formula, case, functional, remark, intrinsic coercive field from the path's steepest slope (forward) [MV/cm], intrinsic coercive field from the path's steepest slope (backward) [MV/cm]
"ZrO2:Ti (Pca2₁, Ti on 12.5% of cation sites)", "stress-free cell, one SQS of composition Zr28Ti4O64, uniform +P to -P reversal, polar ↔ spacer layers", PBEsol, the same calculation in r2SCAN+rVV10 missed its lab check; another path to the same state is lower; real films switch at far lower fields, 9.5, 11.1
polar orthorhombic (Pca21) ZrO2 with Al on 6.25% of the cation sites and compensating vacancies on 1.56% of the O sites, "(111) film at +1% biaxial strain, one quasi-random Zr30Al2O63 cell, uniform polarization reversal with oxygen crossing the cation planes, through Pbcm", LDA, the same calculation in r2SCAN+rVV10 missed its lab check; real films switch at far lower fields, 16.7, 15.4
polar orthorhombic HfO2 containing Si on 3.12% of cation sites and uncompensated V_O on 3.12% of O sites, "stress-free cell, one SQS of composition Hf31SiO62, uniform +P to -P reversal, polar ↔ spacer layers", r2SCAN+rVV10, this method missed its lab check; real films switch at far lower fields, 18.8, 11.0
HfO2 (polar orthorhombic Pca2₁) doped with Lu on 6.25% of the cation sublattice and charge-balanced by vacancies on 1.56% of O sites, "zero stress, one Hf30Lu2O63 SQS supercell, coherent switching path through the t-phase", r2SCAN+rVV10, this method missed its lab check; the tetragonal structure is distorted; real films switch at far lower fields, 17.6, 14.0
HfO2 (polar orthorhombic Pca2₁) doped with Ca on 3.12% of the cation sublattice and charge-balanced by vacancies on 1.56% of O sites, "zero stress, one Hf31CaO63 SQS supercell, coherent switching path through the t-phase", PBEsol, the same calculation in r2SCAN+rVV10 missed its lab check; real films switch at far lower fields, 14.5, 11.8
"o-Hf0.5Zr0.5O2 (Pca2₁, polar)", "Hf16Zr16O64 SQS (one configuration), (001) film strained biaxially by +3%, collective polarization reversal, anions crossing the cation planes, Pbcm-mediated", LDA, the same calculation in r2SCAN+rVV10 missed its lab check; real films switch at far lower fields, 14.4, 14.4
"Hf0.5Zr0.5O2:Ce (Pca2₁, Ce on 6.25% of cation sites)", "(111)-oriented film at -3% epitaxial strain, biaxial, one Hf15Zr15Ce2O64 special quasirandom structure, uniform switching through the t-phase", r2SCAN+rVV10, this method missed its lab check; real films switch at far lower fields, 12.7, 8.3
Ca-Ti co-doped wurtzite AlN with 4.17% Ca and 4.17% Ti on the cation sites, "fully relaxed, one Al44Ca2Ti2N48 SQS, uniform switching through the layered hexagonal (P6_3/mmc) structure", r2SCAN+rVV10, this method missed its lab check; real films switch at far lower fields, 27.5, 27.5
polar orthorhombic (Pca21) ZrO2 with Zn on 9.38% of the cation sites and compensating vacancies on 4.69% of the O sites, "stress-free, one quasi-random Zr29Zn3O61 cell, uniform polarization reversal with oxygen crossing the cation planes, through Pbcm", PBEsol, the same calculation in r2SCAN+rVV10 missed its lab check; real films switch at far lower fields, 14.4, 11.4
HfO2 (polar orthorhombic Pca2₁) doped with Bi on 12.5% of the cation sublattice and charge-balanced by vacancies on 3.12% of O sites, "zero stress, one Hf28Bi4O62 SQS supercell, coherent switching path through the t-phase", PBEsol, the same calculation in r2SCAN+rVV10 missed its lab check; real films switch at far lower fields, 12.3, 12.9
Be-Sn co-doped wurtzite GaN with 16.7% Be and 16.7% Sn on the cation sites, "fully relaxed, one Ga32Be8Sn8N48 SQS, uniform switching through the layered hexagonal (P6_3/mmc) structure", r2SCAN+rVV10, this method missed its lab check; real films switch at far lower fields, 32.8, 32.3
Mg-substituted wurtzite ZnO (50% cation-site substitution), "(0001)-oriented film at -1% epitaxial strain, biaxial, one Zn24Mg24O48 special quasirandom structure, uniform switching through the hexagonal layered (h-BN-type) phase", r2SCAN+rVV10, this method missed its lab check; real films switch at far lower fields, 27.1, 27.3
Hf0.5Zr0.5O2 (polar orthorhombic Pca2₁) doped with Mg on 3.12% of the cation sublattice and charge-balanced by vacancies on 1.56% of O sites, "uniform switching with polar-spacer interchange, (001) film, ε_biax = -2%, one quasirandom Zr16Hf15MgO63 cell", r2SCAN+rVV10, this method missed its lab check; real films switch at far lower fields, 11.8, 10.4
"polar orthorhombic (Pca21) ZrO2 with La on 3.12% of the cation sites, Ga on 3.12% of the cation sites and compensating vacancies on 1.56% of the O sites", "stress-free, one quasi-random Zr30LaGaO63 cell, uniform polarization reversal with the polar and spacer layers swapping roles", LDA, the same calculation in r2SCAN+rVV10 missed its lab check; real films switch at far lower fields, 10.1, 5.3
polar orthorhombic (Pca21) Hf0.5Zr0.5O2 with Ga on 6.25% of the cation sites and compensating vacancies on 1.56% of the O sites, "stress-free, one quasi-random Hf15Zr15Ga2O63 cell, uniform polarization reversal with the polar and spacer layers swapping roles", r2SCAN+rVV10, this method missed its lab check; real films switch at far lower fields, 8.9, 6.6
polar orthorhombic (Pca21) Hf0.5Zr0.5O2 with Sc on 6.25% of the cation sites and compensating vacancies on 1.56% of the O sites, "(001) film at -1% biaxial strain, one quasi-random Hf15Zr15Sc2O63 cell, uniform polarization reversal through the tetragonal structure", r2SCAN+rVV10, this method missed its lab check; real films switch at far lower fields, 11.7, 11.0
wurtzite GaN with La on 33.3% of the cation sites, "(0001) film at +1% biaxial strain, one quasi-random Ga32La16N48 cell, uniform polarization reversal through the layered hexagonal structure", r2SCAN, the same calculation in r2SCAN+rVV10 missed its lab check; real films switch at far lower fields, 34.8, 28.0
"ZrO2:(Y,Nb) in the polar Pca2₁ phase, on 12.5% and 12.5% of cation sites respectively", "stress-free cell, one SQS of composition Zr24Y4Nb4O64, uniform +P to -P reversal, polar ↔ spacer layers", r2SCAN, the same calculation in r2SCAN+rVV10 missed its lab check; real films switch at far lower fields, 5.0, 7.8
"HfO2:Si (Pca2₁, Si on 6.25% of cation sites)", "(001)-oriented film at -1% epitaxial strain, biaxial, one Hf30Si2O64 special quasirandom structure, uniform switching through the t-phase", PBEsol, the same calculation in r2SCAN+rVV10 missed its lab check; the tetragonal structure is distorted; real films switch at far lower fields, 13.2, 17.1
polar orthorhombic (Pca21) Hf0.5Zr0.5O2 with Y on 6.25% of the cation sites and Ta on 6.25% of the cation sites, "stress-free, one quasi-random Hf14Zr14Y2Ta2O64 cell, uniform polarization reversal with oxygen crossing the cation planes, through Pbcm", r2SCAN+rVV10, this method missed its lab check; real films switch at far lower fields, 15.8, 15.8
"o-HfO2 (Pca2₁, polar)", "(111) film, 0% biaxial strain, homogeneous switching via Pbcm with O crossing the cation planes", r2SCAN, the same calculation in r2SCAN+rVV10 missed its lab check; real films switch at far lower fields, 18.5, 18.5
"ZrO2 (polar orthorhombic, Pca2_1) with Ca on 3.12% of cation sites and O-site vacancies of which 1.56% of O sites are compensating and 1.56% uncompensated", "stress-free cell, one SQS of composition Zr31CaO62, uniform +P to -P reversal, polar ↔ spacer layers", r2SCAN, the same calculation in r2SCAN+rVV10 missed its lab check; real films switch at far lower fields, 7.8, 4.5
"Ga/F co-substituted polar orthorhombic Hf0.5Zr0.5O2, Ga at 3.12% of the cation sublattice and F at 1.56% of the anion sublattice", "zero stress, one Zr16Hf15GaO63F SQS supercell, coherent switching path through the t-phase", r2SCAN, the same calculation in r2SCAN+rVV10 missed its lab check; real films switch at far lower fields, 14.4, 12.9
Mg-Ta co-doped wurtzite AlN with 25% Mg and 12.5% Ta on the cation sites, "(0001)-oriented film at -1% epitaxial strain, biaxial, one Al30Mg12Ta6N48 special quasirandom structure, uniform switching through the hexagonal layered (h-BN-type) phase", r2SCAN, the same calculation in r2SCAN+rVV10 missed its lab check; real films switch at far lower fields, 28.1, 26.5
wurtzite GaN with Lu on 33.3% of the cation sites, "stress-free, one quasi-random Ga32Lu16N48 cell, uniform polarization reversal through the layered hexagonal structure", PBEsol, the same calculation in r2SCAN+rVV10 missed its lab check; real films switch at far lower fields, 20.4, 20.5
ZrO2 (polar orthorhombic Pca2₁) doped with Ca on 3.12% of the cation sublattice and charge-balanced by vacancies on 1.56% of O sites, "Zr31CaO63 SQS (one configuration), (001) film strained biaxially by +3%, collective polarization reversal, anions crossing the cation planes, Pbcm-mediated", LDA, the same calculation in r2SCAN+rVV10 missed its lab check; real films switch at far lower fields, 13.6, 13.6
wurtzite GaN with Y on 16.7% of the cation sites, "(0001) film at -2% biaxial strain, one quasi-random Ga40Y8N48 cell, uniform polarization reversal through the layered hexagonal structure", LDA, the same calculation in r2SCAN+rVV10 missed its lab check; real films switch at far lower fields, 46.5, 44.7
HfO2 (polar orthorhombic Pca2₁) doped with Mg on 3.12% of the cation sublattice and charge-balanced by vacancies on 1.56% of O sites, "Hf31MgO63 SQS (one configuration), (001) film strained biaxially by 0%, collective polarization reversal, anions crossing the cation planes, Pbcm-mediated", PBEsol, the same calculation in r2SCAN+rVV10 missed its lab check; real films switch at far lower fields, 17.7, 17.7
wurtzite GaN with Ca on 8.33% of the cation sites and Ti on 8.33% of the cation sites, "stress-free, one quasi-random Ga40Ca4Ti4N48 cell, uniform polarization reversal through the layered hexagonal structure", LDA, the same calculation in r2SCAN+rVV10 missed its lab check; real films switch at far lower fields, 32.2, 31.1
HfO2 (polar orthorhombic Pca2₁) doped with Bi on 6.25% of the cation sublattice and charge-balanced by vacancies on 1.56% of O sites, "zero stress, one Hf30Bi2O63 SQS supercell, coherent switching path through the t-phase", r2SCAN+rVV10, this method missed its lab check; the tetragonal structure is distorted; real films switch at far lower fields, 16.9, 11.9
"Gd/F co-substituted polar orthorhombic HfO2, Gd at 3.12% of the cation sublattice and F at 1.56% of the anion sublattice", "no applied stress, one quasirandom Hf31GdO63F supercell, single-domain homogeneous reversal, Pbcm-mediated, O crossing from one side of the cation planes to the other", r2SCAN, the same calculation in r2SCAN+rVV10 missed its lab check; real films switch at far lower fields, 18.0, 17.9
polar orthorhombic (Pca21) ZrO2 with Ge on 6.25% of the cation sites, "(001) film at +1% biaxial strain, one quasi-random Zr30Ge2O64 cell, uniform polarization reversal with the polar and spacer layers swapping roles", LDA, the same calculation in r2SCAN+rVV10 missed its lab check; real films switch at far lower fields, 4.9, 5.0